DFT results

In3Ga9TeSe2S9 (space group P31m) by PBE+D3(BJ) => electron effective mass 0.17 m_e
SnGe2SeTe2 (space group P3m1) by rSCAN => electron effective mass 0.20 m_e